Simulation summary

According to MACE-MPA-0 (machine-learned potential), the rock-salt HfN (001) surface (space group #225) (film thickness 9.0 Å) has a specific surface energy of 1.4 J/m^2.